A hydrogen–hydrogen defect pair (Hᵢ–Hᵢ) in zircon-type HfSiO₄ (charge 0, atom: Hf with 8 O at 2.12 to 2.26 Å and 2 H at 2.22 Å, 2.2 Å from the defect) was studied in PBEsol ΔSCF on r2SCAN geometries (remark: such values missed their lab check, which had only other elements; the frozen core may make Hf's shifts 10 to 20% too large), where its Hf 4f core-level shift relative to the perfect crystal equals 0.14 eV.

Interstitial Ir in monoclinic HfO2 (space group P21/c) (charge +1, atom: Hf with 7 O at 2.08 to 2.24 Å and 1 Ir at 2.54 Å, 2.5 Å from the defect) was studied in r2SCAN ΔSCF (remark: such values missed their lab check, which had only other elements; the frozen core may make Hf's shifts 10 to 20% too large), where its Hf 4f core-level shift relative to the perfect crystal equals -0.05 eV, its Hf 4f BE shift due to initial-state effects, relative to the perfect lattice equals 0.18 eV and its screening contribution to the Hf 4f binding-energy shift with respect to the pristine crystal equals -0.23 eV.

Rhodium at the hafnium position in ordered Hf₀.₅Zr₀.₅O₂ (space group #7) (polar orthorhombic phase, Hf and Zr in alternate (001) planes, charge -1, atom: Hf with 7 O at 2.02 to 2.29 Å, 3.8 Å from the defect) was studied in HSE06 ΔSCF on r2SCAN geometries (remark: such values missed their lab check, which had only other elements; the frozen core may make Hf's shifts 10 to 20% too large), where its Hf 4f core-level shift relative to the perfect crystal equals -0.39 eV.

A Hf atom (bonded to 7 O at 2.01 to 2.81 Å; 3.1 Å into the monoclinic HfO2(010) from the electrode's outer plane) in a stack of monoclinic HfO2(010) between TiN(001) electrodes with 7.5 more O per nm² was studied in LAK ΔSCF on r2SCAN geometries (remark: atoms' shifts narrowly missed their lab check; one small model of the interface; the shift's zero is unsure by a few tenths of an eV; the frozen core made Hf's shifts 21% too large in test molecules), where its Hf 4f core-electron binding energy shift (ΔCEBE), zeroed at the mean 3 to 5.5 Å from the metal in the monoclinic HfO₂(010) layer equals -0.07 eV.

Within HSE06 ΔSCF, a Hf atom (bonded to 6 O at 1.98 to 2.65 Å and 1 Al at 2.90 Å; 1.8 Å from the defect's centre; 0.3 Å into the amorphous HfO2 from the interface) at an O vacancy (charge 0; 0.5 Å into the amorphous Al2O3 from the interface) in a stack of amorphous Al₂O₃ with an amorphous HfO₂ overlayer (remark: atoms' shifts narrowly missed their lab check; one small model of the interface; the frozen core made Hf's shifts 21% too large in test molecules) is found to have a defect-induced shift in the Hf 4f binding energy of the same atom of -0.63 eV.

Within r2SCAN ΔSCF on HSE06 geometries, a Hf atom (bonded to 6 O at 1.99 to 2.30 Å and 1 Hf at 3.52 Å; 2.1 Å from the defect's centre; 4.0 Å into the orthorhombic Hf0.5Zr0.5O2 from the interface) at an O vacancy (charge -2; 5.7 Å into the orthorhombic Hf0.5Zr0.5O2 from the interface) in a stack of o-Hf₀.₅Zr₀.₅O₂(100)/a-SiO₂ heterostructure (remark: atoms' shifts narrowly missed their lab check; one small model of the interface; the alloy is an ordered stand-in; the frozen core made Hf's shifts 21% too large in test molecules) is found to have a defect-induced shift in the Hf 4f binding energy of the same atom of -1.31 eV.